First-principles data

1. willemite-II Si₃N₄ (space group I4̄3d): LDA ΔE (vs. P31c phase) 76.82 meV per atom